DFT results

r2SCAN+rVV10 predicts that La₂InBi₄ in P4̄m2 has a width of the hyperbolic range of photon energy of 0.56 eV, a chroma C* of 1, a lightness L* of 77, a redness a* of -1, a yellowness b* of 0.0 and a least plasma energy over polarisations of 1.28 eV.